Computed values

Cu₆Hg₃As₄S₁₂ (space group R3) was studied in DFT-HSE06, where its E_form equals -0.26 eV atom⁻¹.
RbBiO₃ (space group R3̄) was studied in the study of doping limits (r2SCAN, against HSE06's band edges), where its E_pin(p-type) − E_VBM equals 1.84 eV and its n-type doping limit below the conduction band minimum equals -1.26 eV.
Within DFT-PBEsol, a dilute Sb solute in Ti16Ru15Sb (space group Fm-3m) (remark: with the Sb on Ti) is found to have a dopant heat of solution ΔH_sol of -0.42 eV, a dopant ΔH_sol at saturation of 0.07 eV, an impurity relaxation volume Ω_rel of 4.3 Å3 and a solute-vacancy binding energy of 0.29 eV.
Within DFT-r2SCAN, the (010) Hf₂Nb₃CuSi₃ surface (space group Pnma) (remark: on (010), next to Hf and Nb) is found to have a r2SCAN CH₄(g) dissociative chemisorption barrier of 0.85 eV, a r2SCAN TS energy for CH₄ dissociation relative to the gas-phase molecule and clean surface of 0.85 eV and a r²SCAN co-adsorption energy of adjacent CH₄ fragments of -0.31 eV.
Within DFT-r2SCAN, Cd₂OS (space group I4̄2d) is found to have a calculated density of 5.59 g cm⁻³, an energy relative to competing phases of 72 meV/atom and an energy of cohesion of 2.95 eV atom⁻¹.
Within DFT-r2SCAN, the (211) antiperovskite Sr₃PbN surface is found to have a specific surface energy of 0.69 J m⁻².
Within DFT-r2SCAN, the (112) ordered W₀.₈Mo₀.₂ surface (space group I4/mmm) is found to have a workfunction of 4.36 eV.
NaLi5MgTe4 (space group P21/m) was studied in DFT-HSE06, where its calculated direct band gap equals 3.21 eV.
TiVRe₁₀N₆ (space group R3m) was studied in DFT-r2SCAN, where its net spin moment equals 0.00 Bohr magnetons per atom.
ordered AcTe₀.₅Se₀.₅ (space group P4/mmm) was studied in r2SCAN+rVV10, where its incompressibility equals 60 GPa.
ordered GeTe₀.₇₅Se₀.₂₅ (space group R3m) was studied in HSEsol, where its net spin moment equals 0.00 Bohr magnetons per atom.
Within optB86b-vdW, Nb₂MoAu₂ (space group I4/mmm) is found to have a calculated density of 13.16 g cm⁻³, an energy relative to competing phases of -15 meV/atom and a Fermi-level density of states of 0.56 per eV per atom.